First-principles data

When the band of the antisymmetric Si-Cl stretch of Cl bonded to Si (one mode per cell) at the reacting site after the step SiH2Cl2(g) → SiHCl2* + H* (at two neighbouring top atoms (bare Si and bare Si)) on otherwise H-covered Si(111) (1.2 nm² cell) is calculated with PBEsol (remark: the product may have lower forms), the harmonic frequency is 546 cm-1.
When the band of the Si-O stretch of O bonded to Hf and Si (mixed with the Hf-O stretch of O bonded to Hf and Si; one mode per cell) at the reacting site after the step O-HfCl3* + H2O → O-HfCl2(OH)* + HCl (earlier: HfCl4 binds at O-H and loses Cl as HCl) on hydroxylated (101) face of α-cristobalite SiO₂ with 4.9 OH nm⁻² present as single silanols (1.6 nm² cell) is calculated with r2SCAN+rVV10 (remark: such values missed their lab check in r2SCAN+rVV10; the product may have lower forms), the harmonic frequency is 1016 cm-1 and the harmonic frequency ω of the deuterated analog (D for H) is 1024 cm-1.